Simulation summary

We ran transition-state theory on ωB97M-V//r2SCAN+rVV10 (no better than guessing on published processes) on the initial uptake of bis(cyclopentadienyl)dihydridomolybdenum with no inhibitor on surface pair a-Si3N4 (NH2 at 4.3 nm⁻², NH at 4.3 nm⁻²) versus a-SiO2 (OH at 4.1 nm⁻²) (precursor pressure at the surface 10 Pa) (remark: r2SCAN+rVV10 missed its lab check on sticking probabilities; first steps on ideal surfaces, not a film's selectivity; one patch of a glass that a learned potential made; the limits are for a further step that takes 1 s or no time; the slab has a lower form; this approach missed its lab check on selectivity; uptake on SiO2 may be too high) and found that its lower-bound log₁₀ uptake-rate ratio, Si3N4/SiO2, at 150 °C is -26.4 and its upper limit of log10 of the uptake rate on Si3N4 over that on SiO2 at 150 °C is -19.0.